Calculated properties

hydroxylated α-cristobalite SiO₂(101) (single silanols, 4.9 OH/nm²), gain peak (mostly the antisymmetric C-H stretch of CH3 bonded to C) in the infrared difference spectrum (after less before, reacting groups only, field normal to the surface, 20 cm-1 line width) of the step O-H* + Hf(NEt2)4 → O-Hf(NEt2)3* + HNEt2, 1.6 nm² surface cell / r2SCAN+rVV10 (remark: such values missed their lab check in r2SCAN+rVV10; the product may have lower forms) / band position (harmonic approximation): 3087 cm-1